Simulation summary

crystal, system, functional, remark, "Et − Ev (+3/+1), Al0.25Ga0.75N [eV]"
Al vacancy near the interface of a Si3N4 layer on the polar faces of Al0.25Ga0.75N, "3.9 Å into the Al0.25Ga0.75N from interface 2, the N face, (000-1), of Al0.25Ga0.75N against Si3N4, at a site bonded to 4 N", r²SCAN, one site in one model; the defect moves or rebonds away from this site; the same calculation in HSE06 missed its lab check, 0.18